First-principles data

With r2SCAN, we obtain for ZnIn₂Te₄ (P4̄2m, no. 111) a refractive index n_⊥ for polarisation normal to c of 2.961 and a n (E ∥ c) of 2.980.
With r2SCAN, we obtain for YAl₃N₄ (Cm, no. 8) a Fröhlich-model mass m* of valence-band holes of 4.3 m0 and a m_e* (Fröhlich model) of 0.29 m0.
Calculations on the As 3d core level of CaMg₂As₂ (P3̄m1, no. 164) (reference: arsenic, in space group 166) with r2SCAN yield an E_B measured from E_VBM of 39.65 eV, a shift in binding energy of -2.05 eV, an initial-state contribution to the core-level shift of -2.63 eV and a screening contribution to the core-level shift of 0.58 eV.
With r2SCAN, we obtain for Ca2Ti3O8 (C2/m) (at 300 K) an intragrain lattice thermal conductivity along a for a grain size of 100 nm of 2.1 W/(m·K), a lattice thermal conductivity κ_L of an individual 100 nm crystallite along the b axis of 2.6 W/(m·K) and a c-axis lattice thermal conductivity of a single 100 nm grain of 2.9 W/(m·K).